{"formula": "alpha-quartz GeO2", "sg": "P3121", "case": "complex formed by Y replacing Ge and Y replacing Ge, ground-state configuration in each charge state", "xc": "r2SCAN", "remark": "depends on the cell's size; not checked against measurements", "algebraically smallest eigenvalue of P_ij, the elastic dipole tensor, in the 0 charge state (positive if the crystal expands) [eV]": -0.4, "P_2 (q = 0), elastic dipole tensor eigenvalue with P_1 ≤ P_2 ≤ P_3 (positive for expansion) [eV]": 6.0, "P_1 in the 0 charge state (elastic dipole principal values ordered P_1 ≥ P_2 ≥ P_3, positive for dilatation of the crystal) [eV]": 10.8}
{"formula": "CuAu-I ordered GaInAs2", "case": "complex formed by an In vacancy and Te replacing As, ordered phase of the alloy, minimum-energy defect configuration at each q", "xc": "HSE06", "remark": "not checked against measurements", "minimum eigenvalue of the elastic dipole tensor P(q = -1), electron chemical potential at the VBM (positive for a defect that expands the host) [eV]": -12.2, "second-largest principal value of the elastic dipole tensor P_ij at q = -1 with the Fermi level at the valence band edge (positive sign for expansion) [eV]": -5.4, "largest eigenvalue of the defect force-dipole tensor at charge -1, with the Fermi level at the valence band edge (positive when the defect expands the lattice) [eV]": -1.2}
{"formula": "zincblende ZnS", "sg": "F-43m", "case": "complex formed by interstitial H and Al replacing Zn, ground-state configuration in each charge state", "xc": "r2SCAN", "remark": "not checked against measurements", "algebraically smallest eigenvalue of P_ij, the elastic dipole tensor, in the 0 charge state (positive if the crystal expands) [eV]": -1.5, "P_2 (q = 0), elastic dipole tensor eigenvalue with P_1 ≤ P_2 ≤ P_3 (positive for expansion) [eV]": 2.1, "P_1 in the 0 charge state (elastic dipole principal values ordered P_1 ≥ P_2 ≥ P_3, positive for dilatation of the crystal) [eV]": 2.1}
{"formula": "gallium nitride GaN", "case": "complex formed by interstitial Be and In replacing Ga, ground-state configuration in each charge state", "xc": "HSE06", "remark": "not checked against measurements", "minimum eigenvalue of the elastic dipole tensor P(q = +2), electron chemical potential at the VBM (positive for a defect that expands the host) [eV]": 16.8, "second-largest principal value of the elastic dipole tensor P_ij at q = +2 with the Fermi level at the valence band edge (positive sign for expansion) [eV]": 17.6, "largest eigenvalue of the defect force-dipole tensor at charge +2, with the Fermi level at the valence band edge (positive when the defect expands the lattice) [eV]": 18.2}
{"formula": "monoclinic HfO2", "case": "complex formed by an O vacancy and Y replacing Hf, ground-state configuration in each charge state", "xc": "DD-r²SCAN", "remark": "not checked against measurements", "minimum eigenvalue of the elastic dipole tensor P(q = +1), electron chemical potential at the VBM (positive for a defect that expands the host) [eV]": 4.4, "second-largest principal value of the elastic dipole tensor P_ij at q = +1 with the Fermi level at the valence band edge (positive sign for expansion) [eV]": 8.2, "largest eigenvalue of the defect force-dipole tensor at charge +1, with the Fermi level at the valence band edge (positive when the defect expands the lattice) [eV]": 8.6}
{"formula": "wurtzite BeO", "sg": "P63mc", "case": "Li on Be's site next to a vacancy of Be, in its lowest form at each charge", "xc": "DD-r²SCAN", "remark": "the pair may not be bound; not checked against measurements", "minimum eigenvalue of the elastic dipole tensor P(q = -2), electron chemical potential at the VBM (positive for a defect that expands the host) [eV]": -1.1, "second-largest principal value of the elastic dipole tensor P_ij at q = -2 with the Fermi level at the valence band edge (positive sign for expansion) [eV]": 20.7, "largest eigenvalue of the defect force-dipole tensor at charge -2, with the Fermi level at the valence band edge (positive when the defect expands the lattice) [eV]": 20.9}
{"formula": "magnesium oxide MgO", "case": "interstitial Pt, at the lowest point of the migration energy curve", "xc": "HSE06", "remark": "not checked against measurements", "algebraically smallest eigenvalue of P_ij, the elastic dipole tensor, in the 0 charge state (positive if the crystal expands) [eV]": 29.5, "P_2 (q = 0), elastic dipole tensor eigenvalue with P_1 ≤ P_2 ≤ P_3 (positive for expansion) [eV]": 36.0, "P_1 in the 0 charge state (elastic dipole principal values ordered P_1 ≥ P_2 ≥ P_3, positive for dilatation of the crystal) [eV]": 47.6}
{"formula": "hafnium zirconium oxide HfZrO4", "sg": "Pc", "case": "complex formed by N replacing O and La replacing Hf, ordered phase of the alloy, minimum-energy defect configuration at each q", "xc": "r2SCAN", "remark": "not checked against measurements", "algebraically smallest eigenvalue of P_ij, the elastic dipole tensor, in the 0 charge state (positive if the crystal expands) [eV]": 13.6, "P_2 (q = 0), elastic dipole tensor eigenvalue with P_1 ≤ P_2 ≤ P_3 (positive for expansion) [eV]": 16.3, "P_1 in the 0 charge state (elastic dipole principal values ordered P_1 ≥ P_2 ≥ P_3, positive for dilatation of the crystal) [eV]": 28.7}
{"formula": "Si", "case": "complex formed by the Si self-interstitial and Bi at a substitutional site, ground-state configuration in each charge state", "xc": "HSE06", "minimum eigenvalue of the elastic dipole tensor P(q = -1), electron chemical potential at the VBM (positive for a defect that expands the host) [eV]": 6.2, "second-largest principal value of the elastic dipole tensor P_ij at q = -1 with the Fermi level at the valence band edge (positive sign for expansion) [eV]": 6.8, "largest eigenvalue of the defect force-dipole tensor at charge -1, with the Fermi level at the valence band edge (positive when the defect expands the lattice) [eV]": 31.2}
{"formula": "CaF2", "sg": "Fm-3m", "case": "Na on Ca's site next to a vacancy of F, in its lowest form at each charge", "xc": "r2SCAN", "remark": "not checked against measurements", "algebraically smallest eigenvalue of P_ij, the elastic dipole tensor, in the 0 charge state (positive if the crystal expands) [eV]": -0.8, "P_2 (q = 0), elastic dipole tensor eigenvalue with P_1 ≤ P_2 ≤ P_3 (positive for expansion) [eV]": -0.2, "P_1 in the 0 charge state (elastic dipole principal values ordered P_1 ≥ P_2 ≥ P_3, positive for dilatation of the crystal) [eV]": -0.2}
{"formula": "cubic Y2O3", "sg": "Ia-3", "case": "interstitial Fe, at the lowest point of the migration energy curve", "xc": "PBEsol", "remark": "a rival form or path lies close; the supercell may bias an open shell's anisotropy; not checked against measurements", "algebraically smallest eigenvalue of P_ij, the elastic dipole tensor, in the 0 charge state (positive if the crystal expands) [eV]": 4.0, "P_2 (q = 0), elastic dipole tensor eigenvalue with P_1 ≤ P_2 ≤ P_3 (positive for expansion) [eV]": 4.0, "P_1 in the 0 charge state (elastic dipole principal values ordered P_1 ≥ P_2 ≥ P_3, positive for dilatation of the crystal) [eV]": 7.0}
{"formula": "aluminum arsenide AlAs", "case": "complex formed by an Al vacancy and Sn replacing Al, at the lowest point of the migration energy curve", "xc": "HSE06", "remark": "a rival form or path lies close; not checked against measurements", "minimum eigenvalue of the elastic dipole tensor P(q = -2), electron chemical potential at the VBM (positive for a defect that expands the host) [eV]": -2.4, "second-largest principal value of the elastic dipole tensor P_ij at q = -2 with the Fermi level at the valence band edge (positive sign for expansion) [eV]": -1.5, "largest eigenvalue of the defect force-dipole tensor at charge -2, with the Fermi level at the valence band edge (positive when the defect expands the lattice) [eV]": -1.0}
{"formula": "Ge", "case": "complex formed by interstitial H and a monovacancy, ground-state configuration in each charge state", "xc": "r2SCAN", "minimum eigenvalue of the elastic dipole tensor P(q = -2), electron chemical potential at the VBM (positive for a defect that expands the host) [eV]": -9.9, "second-largest principal value of the elastic dipole tensor P_ij at q = -2 with the Fermi level at the valence band edge (positive sign for expansion) [eV]": -1.9, "largest eigenvalue of the defect force-dipole tensor at charge -2, with the Fermi level at the valence band edge (positive when the defect expands the lattice) [eV]": -0.8}
{"formula": "Si2N2O", "sg": "Cmc21", "case": "interstitial Sb, in the lowest form on its migration path", "xc": "HSE06", "remark": "a rival form or path lies close; not checked against measurements", "minimum eigenvalue of the elastic dipole tensor P(q = -1), electron chemical potential at the VBM (positive for a defect that expands the host) [eV]": 8.0, "second-largest principal value of the elastic dipole tensor P_ij at q = -1 with the Fermi level at the valence band edge (positive sign for expansion) [eV]": 12.2, "largest eigenvalue of the defect force-dipole tensor at charge -1, with the Fermi level at the valence band edge (positive when the defect expands the lattice) [eV]": 35.9}
{"formula": "baddeleyite (ZrO2)", "case": "complex formed by Ga replacing Zr and C replacing O, ground-state configuration in each charge state", "xc": "r2SCAN", "remark": "the supercell may bias an open shell's anisotropy; not checked against measurements", "minimum eigenvalue of the elastic dipole tensor P(q = +2), electron chemical potential at the VBM (positive for a defect that expands the host) [eV]": -3.1, "second-largest principal value of the elastic dipole tensor P_ij at q = +2 with the Fermi level at the valence band edge (positive sign for expansion) [eV]": 3.9, "largest eigenvalue of the defect force-dipole tensor at charge +2, with the Fermi level at the valence band edge (positive when the defect expands the lattice) [eV]": 8.4}
{"formula": "Cu2O", "sg": "Pn-3m", "case": "Na on Cu's site, in its lowest form at each charge", "xc": "DD-r²SCAN", "remark": "not checked against measurements", "algebraically smallest eigenvalue of P_ij, the elastic dipole tensor, in the 0 charge state (positive if the crystal expands) [eV]": 5.3, "P_2 (q = 0), elastic dipole tensor eigenvalue with P_1 ≤ P_2 ≤ P_3 (positive for expansion) [eV]": 5.3, "P_1 in the 0 charge state (elastic dipole principal values ordered P_1 ≥ P_2 ≥ P_3, positive for dilatation of the crystal) [eV]": 7.1}
{"formula": "alpha-Al2O3", "case": "complex formed by Y replacing Al and Ge replacing Al, ground-state configuration in each charge state", "xc": "DD-r²SCAN", "remark": "not checked against measurements", "minimum eigenvalue of the elastic dipole tensor P(q = +1), electron chemical potential at the VBM (positive for a defect that expands the host) [eV]": 19.8, "second-largest principal value of the elastic dipole tensor P_ij at q = +1 with the Fermi level at the valence band edge (positive sign for expansion) [eV]": 25.5, "largest eigenvalue of the defect force-dipole tensor at charge +1, with the Fermi level at the valence band edge (positive when the defect expands the lattice) [eV]": 25.5}
{"formula": "BN", "sg": "F-43m", "case": "complex formed by Mg replacing B and C replacing B, ground-state configuration in each charge state", "xc": "HSE06", "remark": "not checked against measurements", "minimum eigenvalue of the elastic dipole tensor P(q = -2), electron chemical potential at the VBM (positive for a defect that expands the host) [eV]": 23.6, "second-largest principal value of the elastic dipole tensor P_ij at q = -2 with the Fermi level at the valence band edge (positive sign for expansion) [eV]": 31.8, "largest eigenvalue of the defect force-dipole tensor at charge -2, with the Fermi level at the valence band edge (positive when the defect expands the lattice) [eV]": 49.9}
{"formula": "gallium arsenide GaAs", "case": "complex formed by Si replacing Ga and N replacing As, ground-state configuration in each charge state", "xc": "DD-r²SCAN", "remark": "the pair may not be bound", "minimum eigenvalue of the elastic dipole tensor P(q = +1), electron chemical potential at the VBM (positive for a defect that expands the host) [eV]": -15.8, "second-largest principal value of the elastic dipole tensor P_ij at q = +1 with the Fermi level at the valence band edge (positive sign for expansion) [eV]": -14.0, "largest eigenvalue of the defect force-dipole tensor at charge +1, with the Fermi level at the valence band edge (positive when the defect expands the lattice) [eV]": -14.0}
{"formula": "zinc oxide ZnO", "case": "complex formed by Cu replacing Zn and Al replacing Zn, ground-state configuration in each charge state", "xc": "DD-r²SCAN", "remark": "not checked against measurements", "minimum eigenvalue of the elastic dipole tensor P(q = +1), electron chemical potential at the VBM (positive for a defect that expands the host) [eV]": -4.0, "second-largest principal value of the elastic dipole tensor P_ij at q = +1 with the Fermi level at the valence band edge (positive sign for expansion) [eV]": -2.1, "largest eigenvalue of the defect force-dipole tensor at charge +1, with the Fermi level at the valence band edge (positive when the defect expands the lattice) [eV]": -0.5}
{"formula": "4H-SiC", "sg": "P63mc", "case": "complex formed by the C self-interstitial and vanadium replacing Si, ground-state configuration in each charge state", "xc": "DD-r²SCAN", "remark": "the spin is unsure; not checked against measurements", "minimum eigenvalue of the elastic dipole tensor P(q = +1), electron chemical potential at the VBM (positive for a defect that expands the host) [eV]": 17.5, "second-largest principal value of the elastic dipole tensor P_ij at q = +1 with the Fermi level at the valence band edge (positive sign for expansion) [eV]": 17.5, "largest eigenvalue of the defect force-dipole tensor at charge +1, with the Fermi level at the valence band edge (positive when the defect expands the lattice) [eV]": 20.2}
{"formula": "zinc selenide ZnSe", "case": "complex formed by a Se vacancy and a Se vacancy, ground-state configuration in each charge state", "xc": "DD-r²SCAN", "remark": "not checked against measurements", "algebraically smallest eigenvalue of P_ij, the elastic dipole tensor, in the 0 charge state (positive if the crystal expands) [eV]": -12.7, "P_2 (q = 0), elastic dipole tensor eigenvalue with P_1 ≤ P_2 ≤ P_3 (positive for expansion) [eV]": -9.5, "P_1 in the 0 charge state (elastic dipole principal values ordered P_1 ≥ P_2 ≥ P_3, positive for dilatation of the crystal) [eV]": -5.9}
{"formula": "low quartz (SiO2)", "case": "complex formed by C replacing O and Al replacing Si, ground-state configuration in each charge state", "xc": "r2SCAN", "remark": "depends on the cell's size; not checked against measurements", "minimum eigenvalue of the elastic dipole tensor P(q = +1), electron chemical potential at the VBM (positive for a defect that expands the host) [eV]": -17.5, "second-largest principal value of the elastic dipole tensor P_ij at q = +1 with the Fermi level at the valence band edge (positive sign for expansion) [eV]": 6.8, "largest eigenvalue of the defect force-dipole tensor at charge +1, with the Fermi level at the valence band edge (positive when the defect expands the lattice) [eV]": 12.3}
{"formula": "aluminum nitride AlN", "case": "complex formed by Ti replacing Al and Mg replacing Al, ground-state configuration in each charge state", "xc": "DD-r²SCAN", "remark": "not checked against measurements", "minimum eigenvalue of the elastic dipole tensor P(q = +1), electron chemical potential at the VBM (positive for a defect that expands the host) [eV]": 10.7, "second-largest principal value of the elastic dipole tensor P_ij at q = +1 with the Fermi level at the valence band edge (positive sign for expansion) [eV]": 11.3, "largest eigenvalue of the defect force-dipole tensor at charge +1, with the Fermi level at the valence band edge (positive when the defect expands the lattice) [eV]": 11.4}
{"formula": "cubic In2O3", "case": "complex formed by the O self-interstitial and Sn replacing In, ground-state configuration in each charge state", "xc": "r2SCAN", "remark": "not checked against measurements", "minimum eigenvalue of the elastic dipole tensor P(q = -1), electron chemical potential at the VBM (positive for a defect that expands the host) [eV]": 1.6, "second-largest principal value of the elastic dipole tensor P_ij at q = -1 with the Fermi level at the valence band edge (positive sign for expansion) [eV]": 7.4, "largest eigenvalue of the defect force-dipole tensor at charge -1, with the Fermi level at the valence band edge (positive when the defect expands the lattice) [eV]": 8.5}
{"formula": "monoclinic Ga2O3", "case": "complex formed by Ti replacing Ga and Ca replacing Ga, ground-state configuration in each charge state", "xc": "HSEsol", "remark": "not checked against measurements", "algebraically smallest eigenvalue of P_ij, the elastic dipole tensor, in the 0 charge state (positive if the crystal expands) [eV]": 13.0, "P_2 (q = 0), elastic dipole tensor eigenvalue with P_1 ≤ P_2 ≤ P_3 (positive for expansion) [eV]": 14.8, "P_1 in the 0 charge state (elastic dipole principal values ordered P_1 ≥ P_2 ≥ P_3, positive for dilatation of the crystal) [eV]": 17.9}
{"formula": "zircon (ZrSiO4)", "case": "complex formed by an O vacancy and La replacing Zr, ground-state configuration in each charge state", "xc": "DD-r²SCAN", "remark": "not checked against measurements", "minimum eigenvalue of the elastic dipole tensor P(q = +1), electron chemical potential at the VBM (positive for a defect that expands the host) [eV]": 16.4, "second-largest principal value of the elastic dipole tensor P_ij at q = +1 with the Fermi level at the valence band edge (positive sign for expansion) [eV]": 17.0, "largest eigenvalue of the defect force-dipole tensor at charge +1, with the Fermi level at the valence band edge (positive when the defect expands the lattice) [eV]": 30.3}
{"formula": "Ag", "case": "complex formed by a monovacancy and Al at a substitutional site, at the lowest point of the migration energy curve", "xc": "RPBE", "remark": "a rival form or path lies close; the same calculation in PBEsol missed its lab check", "P_min, lowest principal value of the elastic dipole tensor P_ij (P > 0 for expansion) [eV]": -4.5, "P_2, elastic dipole tensor eigenvalue with P_1 ≤ P_2 ≤ P_3 (positive for expansion) [eV]": -3.6, "highest principal component of the elastic dipole tensor, P_max (positive for expansion of the host) [eV]": -3.6}
{"formula": "gallium phosphide GaP", "case": "complex formed by N replacing P and Cd replacing Ga, ground-state configuration in each charge state", "xc": "HSE06", "remark": "not checked against measurements", "minimum eigenvalue of the elastic dipole tensor P(q = -1), electron chemical potential at the VBM (positive for a defect that expands the host) [eV]": -8.0, "second-largest principal value of the elastic dipole tensor P_ij at q = -1 with the Fermi level at the valence band edge (positive sign for expansion) [eV]": -8.0, "largest eigenvalue of the defect force-dipole tensor at charge -1, with the Fermi level at the valence band edge (positive when the defect expands the lattice) [eV]": -5.0}
{"formula": "indium phosphide InP", "case": "Cr replacing In, ground-state configuration in each charge state", "xc": "r2SCAN", "minimum eigenvalue of the elastic dipole tensor P(q = -1), electron chemical potential at the VBM (positive for a defect that expands the host) [eV]": -6.9, "second-largest principal value of the elastic dipole tensor P_ij at q = -1 with the Fermi level at the valence band edge (positive sign for expansion) [eV]": -2.7, "largest eigenvalue of the defect force-dipole tensor at charge -1, with the Fermi level at the valence band edge (positive when the defect expands the lattice) [eV]": -2.7}
{"formula": "zircon-type HfSiO4", "case": "complex formed by a Si-on-Hf antisite and B replacing Si, ground-state configuration in each charge state", "xc": "r2SCAN", "remark": "the supercell may bias an open shell's anisotropy; not checked against measurements", "minimum eigenvalue of the elastic dipole tensor P(q = -2), electron chemical potential at the VBM (positive for a defect that expands the host) [eV]": -8.7, "second-largest principal value of the elastic dipole tensor P_ij at q = -2 with the Fermi level at the valence band edge (positive sign for expansion) [eV]": -3.0, "largest eigenvalue of the defect force-dipole tensor at charge -2, with the Fermi level at the valence band edge (positive when the defect expands the lattice) [eV]": -0.1}